{"compound": "F on the O site at the 180° domain boundary on the (21-30) plane in wurtzite ZnO", "system": "an IDB* with a kink every 2½ cells, whose step moves those kinks, charge +1, one defect per 89 Å² of wall", "method": "r2SCAN on r2SCAN+rVV10 geometries", "remark": "not checked against measurements; uncorrected for its images' field, which can attract the wall", "easier-direction activation barrier for a domain-wall step across the defect [eV]": 0.326, "energy barrier for the domain wall to step through the defect in the harder direction [eV]": 0.328, "largest overall uphill energy for the domain wall to get past the defect, easier of the two directions [eV]": 0.638, "ΔE_barrier for the DW to pass the defect, overall, harder direction [eV]": 0.684}
{"compound": "As on Ga's site with added H near the interface of Al2O3 on cation-terminated In0.5Ga0.5As(001)", "system": "9.3 Å into the In0.5Ga0.5As from interface 2, the lower cation-terminated (001) face of In0.5Ga0.5As against Al2O3", "method": "r2SCAN", "remark": "one site in one model; not checked against measurements", "hydrogen binding energy (positive when bound, relative to the free atom) for a charge-conserving reaction at q = 0 [eV]": 1.91}
{"compound": "product complex of the gas-phase ligand exchange Rh(C2H4)2(acac) + GeH4 → RhH(C2H4)2 + GeH3OC(CH3)(CHC(CH3)(O))", "system": "singlet; acac: acetylacetonate", "method": "r2SCAN-D4//ωB97X-D3(BJ)", "remark": "not checked against measurements", "enthalpy change from the free reactants at 298 K [kJ/mol]": 81.5}
{"compound": "the reaction Al(N(CH3)2)I* → Al(N(CH3)2)* + I* on Al/Cu-terminated η2-CuAl(001) (axes b < c < a)", "method": "harmonic transition-state theory on r2SCAN+rVV10//rev-vdW-DF2", "remark": "the same calculation in rev-vdW-DF2 missed its lab check on barriers", "lg(k_fwd/s⁻¹) at 200 °C": 7.1, "lg(k_fwd/s⁻¹) at 300 °C": 8.0, "lg(k_fwd/s⁻¹) at 400 °C": 8.7, "log10 kb (s⁻¹ per site, unit coverages) at 300 °C": 9.4}
{"compound": "bare, unpassivated (10-10) GaN", "system": "C atom (in CH3; bonded to 3 H, and to Ga of the surface) of reacted AlMe2(OiPr) (split into C4H10AlO (on Ga and N) and CH3 (on Ga)), coverage 1.01 per nm²", "method": "r2SCAN ΔSCF on r2SCAN+rVV10 geometries", "remark": "not checked against measurements; other products may be lower", "C 1s binding energy shift relative to C bonded to 3 H and Al in gas-phase AlMe2(OiPr) [eV]": -1.30, "initial-state part of the C 1s shift (relative to C bonded to 3 H and Al in gaseous AlMe2(OiPr)) [eV]": 0.45, "core-hole screening (final-state) term of the C 1s binding energy shift w.r.t. C with 3 H and one Al neighbors in gas-phase DMAI [eV]": -1.75}
{"compound": "Si(110) with adsorbed H covering the rest of the surface", "system": "band of the bend of SiH bonded to Ge and two Si (mixed with the bend of SiH bonded to three Si; 2 modes per cell) beside the reacting site before the step SiH2Cl2(g) → SiH2Cl* + Cl* (at two bonded surface atoms (bare Si and bare Ge)), 1.3 nm² cell", "method": "PBEsol", "intensity-weighted mean harmonic frequency [cm-1]": 578}
{"compound": "amorphous oxide of Ga and Zn in the atomic ratio 1:2", "system": "Ga atom (with a share of the trapped electrons; neighbours O at 1.86, 1.89 and 1.94 Å; nearest metal Ga at 2.47 Å; 3.79 Å from the defect) at interstitial H (charge -1; as a hydroxyl; nearest metals Zn at 2.4 Å, Zn at 2.5 Å, Ga at 2.6 Å, Zn at 2.7 Å and Ga at 3.2 Å)", "method": "HSE06 ΔSCF on r2SCAN geometries", "remark": "not checked against measurements; a learned potential made the glass; the structure isn't a minimum in HSE06; metals trap two of the electrons, and in HSE06 such forms are almost never as stable as charge +1; includes a lasting rearrangement of the glass; without the cell's charged background, about 0.2 eV higher per unit of positive charge", "Ga 2p BE shift vs. mean Ga BE of the defect-free film [eV]": 0.08}
{"compound": "a Si vacancy near the interface of HfSiO4 on Si(001)", "system": "1.8 Å into the Si from interface 1, the upper (001) face of Si against HfSiO4, at a site bonded to 4 Si, Fermi level at the VBM of Si, against Si", "method": "r2SCAN", "remark": "one site in one model; a nearby site is lower; a lower state of another sort isn't counted; the defect moves or rebonds away from this site; its rebonding leaves an atom further out short of a bond; not converged with the cell's size; not checked against measurements", "formation energy of the defect with charge q = -1 [eV]": 3.39}